DFT results

r2SCAN meta-GGA predicts that Na2GeS3 (#14) has a net spin moment of 0.00 Bohr magnetons per atom.
r2SCAN+U gives TbBiV2W2O12 (P21) (remark: 4f moments left out) a net spin moment of 0.22 Bohr magnetons per atom.
r2SCAN+rVV10 predicts that Ag6Nb7S13F (P63) has a net spin moment of 0.00 Bohr magnetons per atom.
r2SCAN+U predicts that Rb6MnInO6 (#2) has a net spin moment of 0.00 Bohr magnetons per atom.